{"compound": "HfSn₂Te₆", "space_group": "P-3m1", "system": "+2% biaxial strain parallel to (0001)", "method": "r2SCAN+D3(BJ)", "density of electronic states g(E) within roughly 0.2 eV on either side of the Fermi level [states/eV per atom]": 0.228, "strain energy [meV atom⁻¹]": 5.799, "⟨σ∥⟩ (tension positive) [GPa]": 1.444}
{"compound": "ZrTaSeTe₃", "space_group": "P3m1", "system": "+1% biaxial (0001) strain at constant perpendicular cell length", "method": "r2SCAN+SOC", "density of electronic states g(E) within roughly 0.2 eV on either side of the Fermi level [states/eV per atom]": 0.490}
{"compound": "Sc₄As₃S", "space_group": "Cmmm", "system": "+2% biaxial (001) strain at constant perpendicular cell length", "method": "r2SCAN", "density of electronic states g(E) within roughly 0.2 eV on either side of the Fermi level [states/eV per atom]": 0.247, "strain energy [meV atom⁻¹]": 10.92, "⟨σ∥⟩ (tension positive) [GPa]": 4.196}
{"compound": "Mg₂Cu", "space_group": "P6₃/mmc", "method": "r2SCAN", "density of electronic states g(E) within roughly 0.2 eV on either side of the Fermi level [states/eV per atom]": 0.283, "free-carrier plasma energy averaged over all directions [eV]": 7.275, "in-plane Drude plasma frequency [eV]": 7.447, "intraband plasma frequency ωp (E ∥ c) [eV]": 6.919, "product of resistivity and electron mean free path, averaged over directions [10⁻¹⁶ Ω m²]": 10.66, "basal-plane ρλ [10⁻¹⁶ Ω m²]": 10.34}
{"compound": "IrAgCu3", "space_group": "Cm", "method": "PBEsol", "remark": "doubtful: it relaxed to a cell whose proportions differ from the given one's by over 8%", "density of electronic states g(E) within roughly 0.2 eV on either side of the Fermi level [states/eV per atom]": 0.517, "Hill-averaged shear modulus GH [GPa]": 71.55, "polycrystalline Young's modulus (Hill) [GPa]": 190.6, "elastic stiffness constant C11 [GPa]": 338.9, "elastic stiffness constant C12 [GPa]": 144.3, "elastic stiffness constant C13 [GPa]": 112.6}
{"compound": "Zr₃Ni", "space_group": "P4/mmm", "method": "r2SCAN", "density of electronic states g(E) within roughly 0.2 eV on either side of the Fermi level [states/eV per atom]": 0.806, "average vF [10⁵ m/s]": 3.336, "free-carrier plasma energy averaged over all directions [eV]": 4.067, "in-plane Drude plasma frequency [eV]": 4.134, "intraband plasma frequency ωp (E ∥ c) [eV]": 3.932, "product of resistivity and electron mean free path, averaged over directions [10⁻¹⁶ Ω m²]": 12.48}
{"compound": "CSi₂", "space_group": "C2/m", "method": "HSE06", "density of electronic states g(E) within roughly 0.2 eV on either side of the Fermi level [states/eV per atom]": 0.110}
{"compound": "MgZrZn", "space_group": "P4/nmm", "system": "+3.6% biaxial strain parallel to (001)", "method": "r2SCAN", "density of electronic states g(E) within roughly 0.2 eV on either side of the Fermi level [states/eV per atom]": 0.649, "strain energy [meV atom⁻¹]": 5.917, "⟨σ∥⟩ (tension positive) [GPa]": 0.041}
{"compound": "SrLa2Ag", "space_group": "P4mm", "method": "PBEsol", "density of electronic states g(E) within roughly 0.2 eV on either side of the Fermi level [states/eV per atom]": 1.167, "Hill-averaged shear modulus GH [GPa]": 15.45, "polycrystalline Young's modulus (Hill) [GPa]": 39.06, "elastic stiffness constant C11 [GPa]": 51.28, "elastic stiffness constant C12 [GPa]": 12.05, "elastic stiffness constant C13 [GPa]": 21.68}
{"compound": "V2CuAl", "space_group": "I4/mmm", "method": "r2SCAN", "density of electronic states g(E) within roughly 0.2 eV on either side of the Fermi level [states/eV per atom]": 0.666, "average vF [10⁵ m/s]": 3.761, "free-carrier plasma energy averaged over all directions [eV]": 4.944, "in-plane Drude plasma frequency [eV]": 5.595, "intraband plasma frequency ωp (E ∥ c) [eV]": 3.274, "product of resistivity and electron mean free path, averaged over directions [10⁻¹⁶ Ω m²]": 9.270}
{"compound": "Ag₂CuRu", "space_group": "P4mm", "method": "HSE03", "density of electronic states g(E) within roughly 0.2 eV on either side of the Fermi level [states/eV per atom]": 0.652, "average vF [10⁵ m/s]": 4.543}
{"compound": "CaRuGa₂", "space_group": "P4/mmm", "method": "SOGGA11", "density of electronic states g(E) within roughly 0.2 eV on either side of the Fermi level [states/eV per atom]": 0.347, "average vF [10⁵ m/s]": 4.961, "Hill-averaged shear modulus GH [GPa]": 46.32, "polycrystalline Young's modulus (Hill) [GPa]": 115.6, "elastic stiffness constant C11 [GPa]": 140.5, "elastic stiffness constant C12 [GPa]": 47.40}
{"compound": "AgCuAl", "space_group": "P-3m1", "system": "keeping the PtCuAl lattice", "method": "r2SCAN", "density of electronic states g(E) within roughly 0.2 eV on either side of the Fermi level [states/eV per atom]": 0.205, "free-carrier plasma energy averaged over all directions [eV]": 8.043, "in-plane Drude plasma frequency [eV]": 8.382, "intraband plasma frequency ωp (E ∥ c) [eV]": 7.316, "product of resistivity and electron mean free path, averaged over directions [10⁻¹⁶ Ω m²]": 9.883, "basal-plane ρλ [10⁻¹⁶ Ω m²]": 9.114}
{"compound": "HfNbO4", "space_group": "I-4m2", "system": "at 8 GPa", "method": "r2SCAN", "density of electronic states g(E) within roughly 0.2 eV on either side of the Fermi level [states/eV per atom]": 0.729, "free-carrier plasma energy averaged over all directions [eV]": 2.268, "in-plane Drude plasma frequency [eV]": 2.698, "intraband plasma frequency ωp (E ∥ c) [eV]": 0.935, "product of resistivity and electron mean free path, averaged over directions [10⁻¹⁶ Ω m²]": 18.01, "basal-plane ρλ [10⁻¹⁶ Ω m²]": 13.16}
{"compound": "NbNiGe", "space_group": "P-62m", "method": "optB86b-vdW", "density of electronic states g(E) within roughly 0.2 eV on either side of the Fermi level [states/eV per atom]": 0.835, "energy difference ΔE with respect to the P4/nmm phase [meV atom⁻¹]": 16.92}
{"compound": "MgCd3", "space_group": "Pm-3m", "method": "MN12-SX", "density of electronic states g(E) within roughly 0.2 eV on either side of the Fermi level [states/eV per atom]": 0.337, "average vF [10⁵ m/s]": 13.53}
{"compound": "CaPdGeSi₂", "space_group": "I4mm", "method": "SCAN", "density of electronic states g(E) within roughly 0.2 eV on either side of the Fermi level [states/eV per atom]": 0.282}
{"compound": "RuPd₃", "space_group": "Pm-3m", "method": "BEEF-vdW", "density of electronic states g(E) within roughly 0.2 eV on either side of the Fermi level [states/eV per atom]": 1.677, "average vF [10⁵ m/s]": 3.081, "Hill-averaged shear modulus GH [GPa]": 80.36, "polycrystalline Young's modulus (Hill) [GPa]": 209.7, "elastic stiffness constant C11 [GPa]": 247.9, "elastic stiffness constant C12 [GPa]": 144.5}
{"compound": "ZrNb₂Mn", "space_group": "Immm", "method": "r2SCAN", "density of electronic states g(E) within roughly 0.2 eV on either side of the Fermi level [states/eV per atom]": 0.719, "average vF [10⁵ m/s]": 4.313}
{"compound": "Hf₃Si₂", "space_group": "P4/mbm", "system": "+0.5% biaxial strain parallel to (001)", "method": "PBEsol", "density of electronic states g(E) within roughly 0.2 eV on either side of the Fermi level [states/eV per atom]": 0.701, "strain energy [meV atom⁻¹]": 0.646, "⟨σ∥⟩ (tension positive) [GPa]": 1.174}
{"compound": "Mg₄PtAgGe₂", "space_group": "P-6m2", "method": "PBEsol", "density of electronic states g(E) within roughly 0.2 eV on either side of the Fermi level [states/eV per atom]": 0.364}
{"compound": "Nb₃FeRh₂", "space_group": "P4/mmm", "method": "WC", "density of electronic states g(E) within roughly 0.2 eV on either side of the Fermi level [states/eV per atom]": 1.053, "largest local magnetic moment (spin contribution) [μB]": 0.000}
{"compound": "MoB₃", "space_group": "R-3m", "method": "r2SCAN", "density of electronic states g(E) within roughly 0.2 eV on either side of the Fermi level [states/eV per atom]": 0.117}
{"compound": "PtIr", "space_group": "Pmmn", "method": "r2SCAN", "density of electronic states g(E) within roughly 0.2 eV on either side of the Fermi level [states/eV per atom]": 1.097, "average vF [10⁵ m/s]": 4.120, "Hill-averaged shear modulus GH [GPa]": 142.3, "polycrystalline Young's modulus (Hill) [GPa]": 371.9, "VRH Poisson's ratio": 0.306, "vL (polycrystal) [km/s]": 4.844}
{"compound": "AgBaOH", "space_group": "P4/nmm", "method": "r2SCAN", "density of electronic states g(E) within roughly 0.2 eV on either side of the Fermi level [states/eV per atom]": 0.091}
{"compound": "YPt2Si2", "space_group": "I4/mmm", "method": "PBEsol", "density of electronic states g(E) within roughly 0.2 eV on either side of the Fermi level [states/eV per atom]": 0.600}
{"compound": "PrIrPt", "space_group": "Imma", "method": "LDA", "density of electronic states g(E) within roughly 0.2 eV on either side of the Fermi level [states/eV per atom]": 3.304, "spin polarization P close to the Fermi level [%]": 77.34, "largest local magnetic moment (spin contribution) [μB]": 1.944}
{"compound": "VNb₆In", "space_group": "Pm-3", "method": "HSE06", "density of electronic states g(E) within roughly 0.2 eV on either side of the Fermi level [states/eV per atom]": 0.700}
{"compound": "GdIr2Ga2", "space_group": "I4/mmm", "system": "-1% uniaxial strain along [001]", "method": "HSE06", "density of electronic states g(E) within roughly 0.2 eV on either side of the Fermi level [states/eV per atom]": 0.381, "spin polarization P close to the Fermi level [%]": -13.34, "largest local magnetic moment (spin contribution) [μB]": 7.147, "strain energy [meV atom⁻¹]": 0.956, "uniaxial normal stress (compression negative) [GPa]": -1.684}
{"compound": "Hf2MoN", "space_group": "Immm", "method": "HSE06", "density of electronic states g(E) within roughly 0.2 eV on either side of the Fermi level [states/eV per atom]": 0.532, "average vF [10⁵ m/s]": 3.560}
{"compound": "TaCoGe", "space_group": "P4/nmm", "method": "HSE06", "density of electronic states g(E) within roughly 0.2 eV on either side of the Fermi level [states/eV per atom]": 0.237, "Hill-averaged shear modulus GH [GPa]": 106.4, "polycrystalline Young's modulus (Hill) [GPa]": 276.8, "elastic stiffness constant C11 [GPa]": 331.0, "elastic stiffness constant C12 [GPa]": 175.6, "elastic stiffness constant C13 [GPa]": 162.2}
{"compound": "HfVW", "space_group": "P4/nmm", "method": "vdW-DF2", "density of electronic states g(E) within roughly 0.2 eV on either side of the Fermi level [states/eV per atom]": 1.376}